{"formula": "In6AlP3Sb4", "sg": "R3m", "case": "at 0.5 GPa", "xc": "PET-OMat-S (machine-learned potential)", "remark": "without LO-TO splitting", "highest optical phonon frequency at Γ [1/cm]": 310}
{"formula": "MgZnO2", "sg": "P3m1", "case": "+1.5% biaxial strain in the (0001) plane", "xc": "mBJ", "directionally averaged hole effective mass (harmonic mean) [mₑ]": 1.532}
{"formula": "Ga2TeSe", "case": "sheet, +3% biaxial strain in its plane", "xc": "PBEsol", "remark": "doubtful", "valence band maximum below the vacuum level [eV]": 5.7}
{"formula": "HfSnS4", "sg": "P-4m2, #115", "xc": "r2SCAN", "remark": "doubtful", "electronic density of states near the Fermi level (within about 0.2 eV) [states/eV per atom]": 0.059}
{"formula": "YGa2N3", "sg": "Immm, #71", "xc": "PBEsol", "remark": "doubtful", "orientationally averaged electronic relative permittivity ε_r,∞": 9.665, "orientationally averaged refractive index in the long-wavelength limit": 3.109}
{"formula": "ZrMoN2", "sg": "P-3m1", "xc": "MACE-MPA-0 (machine-learned potential)", "volume [Å^3/atom]": 11}
{"formula": "Sn2Ge3Si7", "sg": "Cm", "xc": "LDA", "electronic density of states near the Fermi level (within about 0.4 eV) [states/eV per atom]": 0.169}
{"formula": "YGaAl4N6", "sg": "Cm, #8", "xc": "PET-MAD-S 1.6 (machine-learned potential)", "K_0 [GPa]": 180}
{"formula": "ScGaN2", "sg": "Pna2_1, #33", "case": "on the lattice of ScAlN2", "xc": "rev-vdW-DF2", "computed band gap E_g [eV]": 3.2}
{"formula": "TaWS2Se2", "sg": "P3m1, #156", "case": "-3% biaxial strain in the (0001) plane", "xc": "PBE+D3(BJ)", "volume [Å^3/atom]": 18}
{"formula": "Sr2PbSnO6", "sg": "C2/m, #12", "case": "+4.5% biaxial strain in the (001) plane", "xc": "PBE", "elastic strain energy [meV atom⁻¹]": 31.99, "average in-plane stress (tensile positive) [GPa]": 7.569}
{"formula": "PtCoNi6", "sg": "P4/mmm, #123", "xc": "PW91", "computed band gap E_g [eV]": 0.0}